DFT results

Compound & Case & Functional & Remark & e²Qq/h (¹⁴N) [MHz] & Local spin population from Voronoi analysis [electrons] \\
\hline
GaN & substitutional boron on the gallium site neighboring substitutional beryllium on the gallium site, charge 0, spin 1/2, about Cs symmetry, nucleus: N with 1 B at 1.67 Å and 3 Ga at 1.98 to 2.00 Å, 2.51 Å from the atom with the most spin & r²SCAN on HSE06 geometries & - & 1.07 & 0.093 \\
AlN & substitutional germanium on the aluminum site neighboring substitutional magnesium on the aluminum site, charge -1, spin 1/2, about C1 symmetry, nucleus: N with 3 Al at 1.86 to 1.88 Å and 1 Ge at 1.99 Å, 1.99 Å from the atom with the most spin & r²SCAN on HSE06 geometries & this charge is never the stable one & 1.29 & 0.150 \\